Computed values

According to rSCAN, the (111) face of B32 LiCd (3.8 Å thick) has a theoretical band gap of 0.0 eV.